- AlN(10-10), with one OH on each top Al and one H on each top N, band of the O-H stretch of weakly hydrogen-bonded OH bonded to Al and Mo (one mode per cell) at the reacting site after the step O-H* + MoO2Cl2 → O-MoO2Cl* + HCl, 0.9 nm² cell: rev-vdW-DF2 (remark: not checked against measurements; the product may have lower forms) IR intensity per cell with the field normal to the surface 4.5 km/mol